Crystal  Symmetry  System  Theory  Remark  Result
WRe  Cmmm  under biaxial strain of +1% in the (100) plane  DFT-PBEsol  -  average volume per atom 15.3 Å3/atom
CoAuSn8  C222  -1% uniaxial strain along [100]  DFT-PBEsol  -  average volume per atom 23.1 Å3/atom
CoNiAl2  P3m1  -  MACE-MPA-0 (machine-learned potential)  -  B0 144 GPa
ThCoGa₄  Cmcm  uniaxial [001] strain of -4.5%  r2SCAN+SOC  doubtful: the k-mesh, or the interpolation on it, may be too coarse  electronic density of states near the Fermi level (within about 0.4 eV) 0.384 states/eV per atom
MnGeS₂  C2/m  under biaxial strain of -0.5% in the (001) plane  DFT-HSE06  -  net magnetic moment μ 0.00 μB per atom
Ba₂ZrNbO₆  P4/mmm  -  vdW-DF-C09  -  electronic density of states near the Fermi level (within about 0.2 eV) 0.257 states/eV per atom
K2Sn2CS  P3m1  -  DFT (LDA)  -  electronic density of states near the Fermi level (within about 0.2 eV) 0.636 states/eV per atom
In₂GaAlSe₆  P6̄m2  -  SevenNet-0+D3(BJ) (machine-learned potential)  -  B0 62 GPa